hybrid DFT (HSE06) run on cubic VSi4 in Im-3m, no. 229 finished: DOS near E_F (about ±0.2 eV) = 0.393 states/eV per atom
TASK run on tetragonal SrCaNi2O4 in I4/mmm, no. 139 finished: DOS near E_F (about ±0.2 eV) = 0.523 states/eV per atom, spin polarisation in the vicinity of the Fermi level = -62.51 %, highest spin magnetic moment among all atomic sites = 0.825 μB